Task: estimate the PBE result for the point defect Mn_Cr in NbCrN (space group P4/nmm) (on 1 of 8 sublattice sites) (remark: doubtful).
Answer: density of states within about 0.4 eV of the Fermi energy 0.448 states/eV per atom